Simulation summary

At the r2SCAN level, the (110) surface plane of HfMoSi4 (P4/mmm, #123) (9.1 Å slab) shows an electronic DOS in a window of about ±0.2 eV centered on the Fermi energy of 0.480 states/eV per atom.
At the PBEsol level, the (10-10) surface of Ti3TaNb2Ru6 (P-3m1) (11.4 Å film) shows an electronic DOS in a window of about ±0.2 eV centered on the Fermi energy of 0.758 states/eV per atom.
According to PBEsol, NiCu4Al2 (Cm) has an electronic DOS in a window of about ±0.2 eV centered on the Fermi energy of 0.328 states/eV per atom, a modulus of rigidity (Hill average) of 48.02 GPa, a Hill-averaged Young's modulus of 130.5 GPa, a νH of 0.359, an aggregate compressional wave velocity VP of 5.471 km/s and a shear sound speed (polycrystalline) of 2.567 km/s.
According to TM, the (010) surface plane of Zr3MoC2N2 (Cm, #8) (8.0 Å slab) has an electronic DOS in a window of about ±0.2 eV centered on the Fermi energy of 0.432 states/eV per atom.
According to r2SCAN, Hf4VN4 (I4/m) has an electronic DOS in a window of about ±0.2 eV centered on the Fermi energy of 0.357 states/eV per atom.
At the r²SCAN+SOC level, MgTaN2 (I41/amd, #141) shows an electronic DOS in a window of about ±0.2 eV centered on the Fermi energy of 0.200 states/eV per atom.
According to HSE06, BaAg2BSe4 (I-42m, #121) has an electronic DOS in a window of about ±0.2 eV centered on the Fermi energy of 0.350 states/eV per atom.
At the r2SCAN level, EuAl2Ge2 (P-3m1) shows an electronic DOS in a window of about ±0.2 eV centered on the Fermi energy of 0.705 states/eV per atom, a spin polarization near the Fermi level of 89.30 % and a largest single-site spin moment (m_max) of 6.844 Bohr magnetons.
According to PBEsol, the (010) surface of NbPtGe (P21/m) (7.8 Å film) has an electronic DOS in a window of about ±0.2 eV centered on the Fermi energy of 0.647 states/eV per atom.
According to r2SCAN, the (001) surface plane of Sc3BiTe2 (I4/mmm, #139) (8.8 Å slab) has an electronic DOS in a window of about ±0.2 eV centered on the Fermi energy of 0.588 states/eV per atom.
According to HSE06, the (111) surface of RhNi3 (Pm-3m) (8.2 Å film) (remark: doubtful: the run may have ended in a false, metastable or unconverged electronic or spin state) has an electronic DOS in a window of about ±0.2 eV centered on the Fermi energy of 0.271 states/eV per atom, a spin polarization near the Fermi level of -24.42 % and a largest single-site spin moment (m_max) of 1.197 Bohr magnetons.
At the r²SCAN+SOC level, ScTa2Ru (Immm, #71) shows an electronic DOS in a window of about ±0.2 eV centered on the Fermi energy of 0.730 states/eV per atom and a mean Fermi velocity ⟨vF⟩ of 3.762 10⁵ m/s.